Computed values

Formula; Case; Theory; Remark; Length of the shortest molybdenum–molybdenum bond [Å]; Length of the longest molybdenum–molybdenum bond [Å]; Minimum Mo–C bond distance to the adsorbed species [Å]; Longest Mo–C(ads) bond length [Å]; r(Mo_surf–Hf_ads) [Å]
uncovered (110) face of molybdenum; "surface Mo atom (bonded to 10 Mo, and to 2 C and Hf of the adsorbate; 0.3 Å above the adsorbate-free surface's top heavy atom) beside intact adsorbed HfCp(NMe2)3, coverage 0.89 per nm²"; r2SCAN+rVV10; partly dissociated, with a bond stretched by over 18%; 2.73; 3.30; 2.15; 2.51; 3.23